{"formula": "H-covered Si(001)-2×1, strained by +1.5% in its plane", "case": "reaction Si2H6(g) + H* → SiH3* + SiH4(g) (exchange with a surface group; the molecule's Si atom gives one of its own H atoms to the leaving group, and takes the surface's) at a surface Si atom, 2.44 nm² surface cell", "xc": "r²SCAN+rVV10", "Si-Si bond length of the newly formed bond in the product [Å]": 2.34, "d_Si-H (new bond, final state) [Å]": 1.49}